DFT results

Formula, Space group, Functional, Result
Mg4NiSb, Immm, r2SCAN, enthalpy of formation -0.19 eV per atom
K2RuCl4F2, C2/m, r2SCAN, F-site V_zz 12.9 ×10²¹ V/m²; η_Q(F) 0.09
La4Al13, C2/m, r2SCAN, "abs. cross section per particle volume (small sphere in water, 400–700 nm) 12 μm²/μm³; abs. cross section per particle volume (small sphere in water, 700–1350 nm) 3.5 μm²/μm³"
Zr4SiSb7, Pm, r2SCAN, electronic DOS at the Fermi energy 0.25 per eV per atom
KNaCeSe3, P2_1/m, HSE06, calculated minimum direct band gap 1.86 eV; calculated E_g^SOC 1.58 eV; calculated smallest same-k valence-to-conduction gap with SOC 1.67 eV
SrGaWO5, C2/c, r2SCAN+U, electron DOS effective mass 3.7 m_e; effective DOS N_c (T = 300 K) 1.8e+20 cm^-3; energy distance to the next-lowest conduction band with the same spin orientation 0.03 eV; hole mass 2.4 m_e; hole DOS effective mass 7.7 m_e; effective DOS N_v (T = 300 K) 5.4e+20 cm^-3
Sr2Au3In4Bi, P-4m2, r2SCAN, hyperbolic bandwidth 0.00 eV; average interband contribution to Im(ε) in the 800–2500 nm range 45
Ni4Pt5Ag, P4/mmm, r2SCAN, Ni 3d PDOS per atom integrated over occupied states 8.7; DOS-weighted average of E − E_F over occupied Ni 3d states -2.10 eV; Pt 5d PDOS per atom integrated over occupied states 9.0; DOS-weighted average of E − E_F over occupied Pt 5d states -3.48 eV; Ag 4d PDOS per atom integrated over occupied states 9.8; DOS-weighted average of E − E_F over occupied Ag 4d states -4.51 eV